Computed values

*CH3NCHO → *CH3NCO + *H over Cu(111) by RPBE//rev-vdW-DF2 (remark: not checked against measurements) -> reaction energy (each species adsorbed separately) 0.91 eV
reaction Si2* → 2 Si* on Co/Si-terminated CoSi(100) by RPBE//rev-vdW-DF2 (remark: not checked against measurements) -> reaction energy (each species adsorbed separately) 0.33 eV
a-HfO2 slab with 6.7 surface OH per nm², reaction O-H* + HfI4 → O-HfI3* + HI at a full inhibitor layer of acetylacetone (enol) (bound by Hacac + OH* → C5H7O2* + H2O; 3.3 per nm²), less one molecule per cell,, lateral cell area: 1.19 nm² by rev-vdW-DF2//r2SCAN+rVV10 (remark: not checked against measurements; one patch of a glass that a learned potential made) -> reaction energy (from the separated reactants to the adsorbed products) -1.35 eV
the reaction SiCl2I* → SiClI* + Cl* on Si-terminated TiSi(210) (axes b < c < a) by RPBE//rev-vdW-DF2 (remark: not checked against measurements) -> reaction energy (each species adsorbed separately) -0.09 eV
surface step CH2C(CH)C(CH2)O* + O* → CH2C(C)C(CH2)O* + OH* on the (10-11) face of ruthenium by rev-vdW-DF2 (remark: not checked against measurements) -> reaction energy (each species adsorbed separately) 0.11 eV
clean C54-TiSi2(001) surface, reaction Hf(NMe2)4 → C8H23HfN4* + H* (by C-H scission; Hf(NMe2)4 = tetrakis(dimethylamido)hafnium), lateral cell area: 1.57 nm² by rev-vdW-DF2//r2SCAN+rVV10 (remark: not checked against measurements; the slab has a lower form) -> reaction energy (from the separated reactants to the adsorbed products) -2.43 eV
the reaction SiCl2CH2CHCH2* → CH2CHCH2* + SiCl2* on Si-terminated IrSi(011) (axes b < a < c) by rev-vdW-DF2 (remark: not checked against measurements) -> reaction energy (each species adsorbed separately) -0.30 eV
the reaction TaH3(cyclo[CCHCHCHCH])(Cp)* → TaH3(Cp)* + cyclo[CCHCHCHCH]* on Si-terminated TaSi2(10-12) by optB88-vdW//rev-vdW-DF2 (remark: this method puts whole depositions too far uphill; the surface itself rearranges) -> reaction energy (each species adsorbed separately) -0.66 eV
a-Si3N4 slab terminated by NH2 (4.3 nm⁻²) and NH (4.3 nm⁻²), reaction [C5H7O2]* + RuCpEt(CO)2 → [C5H7O2]Ru(C5H5)Et(CO)* + CO (RuCpEt(CO)2 = dicarbonyl(cyclopentadienyl)(ethyl)ruthenium) at a full inhibitor layer of acetylacetone (enol) (bound by Hacac + NH2* → C5H7O2* + NH3; 3.4 per nm²), lateral cell area: 1.16 nm² by rev-vdW-DF2//r2SCAN+rVV10 (remark: not checked against measurements; its edge-sharing tetrahedra may be unusually reactive; one patch of a glass that a learned potential made; the slab has a lower form) -> reaction energy (from the separated reactants to the adsorbed products) 1.22 eV, reaction energy (from the separated reactants to the separated products) 1.22 eV
bare Mo(110), reaction MoO2Cl2 → MoO2Cl* + Cl* at a full inhibitor layer of chlorotrimethylsilane (bound by SiMe3Cl → SiC3H9* + Cl*; 2.0 per nm²), 1.54 nm² cell by r2SCAN+rVV10 (remark: not checked against measurements; the inhibitors move aside, over an unknown barrier) -> reaction energy (from the separated reactants to the adsorbed products) -4.41 eV
otherwise hydrogen-passivated GaN(0001) with an in-plane strain of +3.0%, reaction CH3* + H* → CH4(g) (recombinative desorption) at two neighbouring top atoms (Ga-CH3 and Ga-H), 75% H coverage of the top-layer atoms, lateral cell area 1.11 nm² by RPBE//r2SCAN+rVV10 (remark: not checked against measurements) -> reaction energy (to the separated products) 1.31 eV, reaction energy (to the adsorbed products, before desorption) 1.48 eV, desorption energy of the gaseous product -0.17 eV
Co native oxide surface model: wurtzite CoO(0001), 5.7 OH/nm², all bridging, reaction HfCl4 → HfCl3* + Cl* at a full inhibitor layer of acetic acid (bound by AcOH + OH* → C2H3O2* + H2O; 5.7 per nm²), lateral cell area: 1.40 nm² by optB88-vdW//r2SCAN+rVV10 (remark: not checked against measurements; in the adsorbed product the ligand only bridges to the surface; this method nearly closes the oxide's gap) -> reaction energy (from the separated reactants to the adsorbed products) 0.50 eV
Si(001)-2×1:H with one P substituent at the partner site of the first atom's dimer, reaction H* + H* → H2(g) (recombinative desorption) at neighbouring atoms of two dimers in one row (Si-H and Si-H), no hydrogen adsorbed on phosphorus, 2.36 nm^2 supercell by rev-vdW-DF2//r2SCAN+rVV10 (remark: not checked against measurements) -> reaction energy (to the separated products) 2.25 eV, reaction energy (to the adsorbed products, before desorption) 2.17 eV, desorption energy of the gaseous product 0.08 eV
surface step CH2* + O* → CH* + OH* on the (211) face of iridium by RPBE//rev-vdW-DF2 (remark: not checked against measurements) -> reaction energy (each species adsorbed separately) 0.00 eV
the reaction CHCHC(CHC)CHCH* → CHCHC(CHC)CHC* + H* on Ni(111) by RPBE//rev-vdW-DF2 (remark: not checked against measurements) -> reaction energy (each species adsorbed separately) 0.02 eV
dissociation of adsorbed RhCl into adsorbed Rh and Cl on Rh(211) with 7.5 preadsorbed O atoms per nm², simulation cell of 1.07 nm² in the surface plane by RPBE//rev-vdW-DF2 (remark: this method puts whole depositions too far uphill; the layer rearranges into a higher form than its reference, and a lower one may exist) -> reaction energy (each species adsorbed separately) 0.25 eV
NH3* + F* -> NH2* + HF* step on the Si-terminated NbSi2(10-12) slab by RPBE//rev-vdW-DF2 (remark: not checked against measurements) -> reaction energy (each species adsorbed separately) 0.56 eV
bare W(110) surface, reaction Mo(MeCp)(CO)2(NO) → Mo(MeCp)(CO)(NO)* + CO* (Mo(MeCp)(CO)2(NO) = dicarbonyl(methylcyclopentadienyl)(nitrosyl)molybdenum), lateral cell area: 1.13 nm² by rev-vdW-DF2//r2SCAN+rVV10 (remark: not checked against measurements) -> reaction energy (from the separated reactants to the adsorbed products) -6.16 eV
the reaction SiH3F* → SiH2F* + H* on Si-terminated Mo3Si(110) by RPBE//rev-vdW-DF2 (remark: not checked against measurements) -> reaction energy (each species adsorbed separately) 0.38 eV
amorphous SiO2 with 4.1 OH per nm², reaction O-H* + SiMe(NMe2)3 → O-SiMe(NMe2)2* + HNMe2 (SiMe(NMe2)3 = tris(dimethylamino)(methyl)silane), 1.45 nm² cell by rev-vdW-DF2//r2SCAN+rVV10 (remark: not checked against measurements; one patch of a glass that a learned potential made; the slab has a lower form) -> reaction energy (from the separated reactants to the adsorbed products) -1.39 eV, reaction energy (from the separated reactants to the separated products) -1.20 eV, desorption energy of the gaseous product 0.19 eV
hydroxylated monoclinic ZrO2(-111) facet bearing 4.5 bridging OH groups per square nanometer, reaction O-H* + Hf(NEtMe)4 → O-Hf(NEtMe)3* + HNEtMe (Hf(NEtMe)4 = tetrakis(ethylmethylamido)hafnium), lateral cell area: 1.33 nm² by r2SCAN+rVV10 (remark: not checked against measurements) -> reaction energy (from the separated reactants to the adsorbed products) -4.57 eV, reaction energy (from the separated reactants to the separated products) -3.14 eV, desorption energy of the gaseous product 1.43 eV
amorphous SiCN:H dielectric whose H atomic fraction is 21% (represented by Si46N32C26H28), reaction Si-H + H2O → Si-OH + H2 of one molecule with one Si-H bond, for cleavage of one typical Si–H bond of length 1.49 Å, Si center bound to 1 H, 1 N and 2 C, departing H bound to 1 Si by r2SCAN+rVV10 (remark: this method missed its lab check on reaction energies; the glass is a bond-switching model; other bonds change too; this glass's gap and easiest reactions may be those of defects) -> reaction energy (from the free gas and the empty glass, with the by-product removed to the gas, negative if favourable) -0.95 eV
a-WO3 surface (4.1 OH nm⁻²) representing the native oxide of tungsten, reaction O-H* + MoO2Cl2 → O-MoO2Cl* + HCl, lateral cell area: 1.46 nm² by optB88-vdW//r2SCAN+rVV10 (remark: not checked against measurements; one patch of a glass that a learned potential made; other bonds change too) -> reaction energy (from the separated reactants to the adsorbed products) -0.47 eV, reaction energy (from the separated reactants to the separated products) -0.04 eV, desorption energy of the gaseous product 0.43 eV
OH-covered Cu2O(100) (5.6 bridging OH per nm²), a model for native Cu oxide, reaction [C5H7O2]* + Ru(tmm)(CO)3 → [C5H7O2]Ru(tmm)(CO)2* + CO (Ru(tmm)(CO)3 = tricarbonyl(trimethylenemethane)ruthenium) at a full inhibitor layer of acetylacetone (enol) (bound by Hacac + OH* → C5H7O2* + H2O; 2.8 per nm²), lateral cell area: 1.43 nm² by HSE06-D3(BJ)//r2SCAN+rVV10 (remark: not checked against measurements; the separated products may be too high) -> reaction energy (from the separated reactants to the separated products) 1.18 eV